{"formula": "amorphous InGaZnO4 with a low mass density of 4.75 g cm⁻³", "case": "O atom (bonded to 1 Ga and 2 Zn; 3.82 Å from the defect) at interstitial H (charge -1; as a hydroxyl; nearest metals Zn at 2.6 Å, Zn at 2.7 Å, In at 3.0 Å, Ga at 3.5 Å and In at 3.8 Å)", "xc": "LAK on r²SCAN geometries", "remark": "such values missed their lab check; a learned potential made the glass; the structure isn't a minimum in HSE06; metals trap two of the electrons, and in HSE06 such forms are almost never as stable as charge +1; includes a lasting rearrangement of the glass", "electric quadrupole coupling constant C_Q of the O-17 nucleus [MHz]": 5.25}
{"formula": "step SiH3Cl* → SiH3* + Cl* on Cl-precovered CoSi(100) (Co/Si termination, 8.5 Cl nm⁻²)", "case": "slab cell with a surface area of 1.17 nm²", "xc": "rev-vdW-DF2", "remark": "this method missed its lab check on clean surfaces' barriers; the saddle has no imaginary mode on a rigid slab; the layer rearranges into a higher form than its reference, and a lower one may exist; it binds differently on the clean surface", "transition-state energy relative to that on the clean surface, both referenced to the gas phase [eV]": 4.15}
{"formula": "rhombohedral LaAlO3", "case": "nitrogen–nitrogen defect pair (NO–NO), lowest-energy configuration for each charge state", "xc": "DFT-r2SCAN", "remark": "rough, as the host's stress is far from linear; the supercell may bias an open shell's anisotropy; not checked against measurements", "strain derivative of the defect formation energy, dE_f/dε, for biaxial tension in the (001) plane, q = +3, EF at the VBM [meV/%]": -293, "rate of change of the formation energy with uniaxial-stress tensile strain along [100], q = +3, Fermi energy at the valence band edge, lowest value over orientations [meV/%]": -78, "max ∂E_form/∂ε for [100] uniaxial stress, tension positive, maximum taken over orientations, charge state q = +3, εF = VBM [meV/%]": -43}
{"formula": "MoSi2", "sg": "I4/mmm", "case": "cleavage through a sheet of Cr on Mo sites in the (001) plane, C11b structure, 2.44 Cr per nm² or 1 per 4 primitive cells of the plane, neutral cell, cut between atomic planes 1.33 Å apart, with Si outermost on both sides", "xc": "DFT-r2SCAN", "tensile stress across the cleavage plane when rigidly opened by 2.2 Å [GPa]": 5.10}
{"formula": "clean InAs(110)", "case": "S atom (in SH; bonded to H, and to In of the surface) of the adsorbed product of the step H2S → SH* + H* (H2S dissociates at a bond to H), coverage = 0.64/nm2", "xc": "HSE06 ΔSCF on r²SCAN+rVV10 geometries", "remark": "its lab check passed, but had no case like this; the product may have lower forms", "S 2p3/2 core-level binding energy (CLBE, from the surface's pre-adsorption vacuum level, aligned to one measured peak) [eV]": 165.97}
{"formula": "Mn-doped Σ9 (114)[1-10] symmetric tilt grain boundary in fcc Cu", "case": "solute in place of Cu, solute density per area 0.92 nm⁻²", "xc": "DFT (LDA)", "remark": "a lower structure may exist", "manganese solute magnetic moment [μB]": 3.61}
{"formula": "NbSi2", "sg": "P6222", "case": "interstitial nickel atom (Ni_i)", "xc": "RPBE on r²SCAN geometries", "remark": "not checked against measurements", "solution energy of Ni relative to bulk Ni [eV]": 0.96}
{"formula": "free-standing (111) slab of polar orthorhombic (Pca21) HfO2 with 3 cation layers", "case": "P ∥ c, 4 × (O → 2 F) per face, 45 Å² cell", "xc": "HSE06 on r²SCAN+rVV10 geometries", "remark": "not checked against measurements; it may have no barrier to the lower form; only metastable", "vacuum level difference between the polar faces (positive minus negative) [eV]": -0.70, "change in ionization potential relative to the bare film (from the bulk VBM, averaged over both surfaces) [eV]": 2.46}
{"formula": "Ir in place of one Al atom 4.3 Å below the Al/Rh-terminated RhAl(110) surface", "xc": "r²SCAN+rVV10 on rescaled rev-vdW-DF2 geometries", "remark": "the same calculation in rev-vdW-DF2 missed its lab check on pure metals", "reaction energy ΔE for host + Ir(s) → Ir-substituted host + Al(s) [eV]": 3.97}
{"formula": "the aqueous reaction HF + Al(OH)2(NHAlF(OH)(H2O))(H2O) → Al(OH)2(NH2)(H2O) + AlF2(OH)(H2O)", "case": "undissociated molecules at 1 mol/L in pure water, no explicit solvent", "xc": "ωB97M-V/SMD//B3LYP-D4", "remark": "checked against only a few measurements; the continuum hydrates HF too weakly", "ΔG of reaction (25 °C) [kJ mol⁻¹]": -88.9, "electronic energy change of the reaction [kJ mol⁻¹]": -75.1}
{"formula": "6-layer stack of BN in Ab Bc Ab Bc Ca Ab stacking", "case": "site letters run upward through the stack, cations lowercase and anions uppercase", "xc": "rev-vdW-DF2 with spin-orbit coupling", "remark": "not checked against measurements", "K-point valence band edge referenced to the upper vacuum level [eV]": -5.621, "wavefunction weight on layer 1 from the bottom at the valence band edge Ev [%]": 98, "wavefunction weight on layer 2 from the bottom at the valence band edge Ev [%]": 0.00, "wavefunction weight on layer 3 from the bottom at the valence band edge Ev [%]": 2, "wavefunction weight on layer 4 from the bottom at the valence band edge Ev [%]": 0.00, "wavefunction weight on layer 5 from the bottom at the valence band edge Ev [%]": 0.00}
{"formula": "HNMe2 adsorbed on Si(111), with one OH on each top Si atom", "case": "adsorbed without dissociation, 0.87/nm²", "xc": "HSE06-D3//r²SCAN+rVV10", "remark": "not checked against measurements; an idealized termination", "adsorption energy (negative if bound) [eV]": -0.82}